Simulation summary

vacuum-separated ZrO2 (111) slab containing 5 cation planes and constructed from the non-centrosymmetric orthorhombic structure (space group Pca2_1), polar axis [001], HCl-covered surfaces (1 HCl/46 Å² each) by r²SCAN+rVV10 (remark: not checked against measurements; includes the effect of the field from its faces' net charge; it may have no barrier to the lower form; only metastable) → surface excess energy per unit area relative to the parent crystal and gaseous HCl at 0 K, averaged over both sides 0.949 J/m^2, relative energy ΔE taking the bulk m-phase (P21/c) and isolated HCl at 0 K as zero 305.7 meV per cation, ΔE_ads per HCl vs. the bare slab (exothermic if negative) -1.829 eV, excess energy over the most stable geometry identified for the same slab 31 meV per cation